formula; space group; method; average volume per atom [Å^3/atom]
Pb2SnTiO6; Pmm2; SevenNet-l3i5 (machine-learned potential); 14.9